Calculated properties

1. CrB-type nickel monoboride, (010) face: PET-MAD, on structures that it relaxed and DFT didn't (remark: on (010), next to Ni) E$_a$(H$_2$(g) dissociative adsorption, MLIP//MLIP) 0.52 eV, activation energy for H$_2$* dissociation (ML potential energies and geometries) 0.62 eV, transition-state energy for H$_2$ dissociation (MLIP energies and geometries) 0.52 eV
2. HfGaGe (Cmcm), (010) face: PET-MAD, on structures that it relaxed and DFT didn't (remark: on (010), next to Hf) E$_a$(H$_2$(g) dissociative adsorption, MLIP//MLIP) 0.38 eV, activation energy for H$_2$* dissociation (ML potential energies and geometries) 0.65 eV, transition-state energy for H$_2$ dissociation (MLIP energies and geometries) 0.38 eV
3. La$_4$PdO$_7$ (C2/m), (100) face: PET-MAD, on structures that it relaxed and DFT didn't (remark: on (100), next to La and O) E$_a$(H$_2$(g) dissociative adsorption, MLIP//MLIP) 0.12 eV, activation energy for H$_2$* dissociation (ML potential energies and geometries) 0.27 eV, transition-state energy for H$_2$ dissociation (MLIP energies and geometries) 0.12 eV, co-adsorption energy of neighbouring H$_2$ fragments from a machine-learning interatomic potential at its own optimised geometries -0.76 eV
4. spinel MgV$_2$O$_4$ (Fd$\bar{3}$m), (311) face: PET-MAD, on structures that it relaxed and DFT didn't (remark: on (311)) E$_a$(H$_2$(g) dissociative adsorption, MLIP//MLIP) 0.00 eV
5. CoNi2Bi2S2 (C2/m), (001) surface: PET-MAD, on structures that it relaxed and DFT didn't (remark: on (001), next to Co) E$_a$(H$_2$(g) dissociative adsorption, MLIP//MLIP) 1.12 eV, transition-state energy for H$_2$ dissociation (MLIP energies and geometries) 1.12 eV, co-adsorption energy of neighbouring H$_2$ fragments from a machine-learning interatomic potential at its own optimised geometries 1.10 eV